DFT results

At the DFT (r2SCAN) level, Ag4Mg5 (space group I4/mmm) shows a volume-normalized absorption cross section of a small nanosphere in water (400–700 nm) of 12 μm²/μm³ and a volume-normalized absorption cross section of a small nanosphere in water (700–1350 nm) of 3.7 μm²/μm³.
According to r²SCAN+rVV10, BaGa2Te4 (space group Cccm) has a theoretical logarithmic volume derivative of the minimum direct bandgap of 1.95 eV and a bulk modulus B of 25.1 GPa.
According to r²SCAN with spin–orbit coupling, WSe2 (space group P63mc) has a spin-splitting energy ΔE (VB) of 0.00 meV and a magnitude of the conduction-band spin splitting of 6 meV.
At the r²SCAN+rVV10 level, CeCl6CsTl (space group P-31c) shows a n(Ce 4f) per atom summed over filled states of 1.0, a cerium 4f band centre (filled states only, valence band top at zero) of -0.99 eV, a n(Cl 3p) per atom summed over filled states of 5.4 and a chlorine 3p band centre (filled states only, valence band top at zero) of -1.34 eV.
At the r²SCAN+rVV10 level, In10IrS10 (space group Pbam) shows an average Bader volume per In atom of 20.5 Å^3, an average Bader volume per Ir atom of 26.2 Å^3 and an average Bader volume per S atom of 28.2 Å^3.
According to r²SCAN+U, LaMo4O14Y3 (space group P-1) has a magnetization M of 0.36 Bohr magnetons per atom.
According to hybrid DFT (HSE06), C13H8ClCuN5O (space group P2_1/m) has a theoretical energy band gap of 3.43 eV.
At the r²SCAN+U level, Cs2CuPuI6 (space group C2/m) shows a magnetization M of 0.00 Bohr magnetons per atom.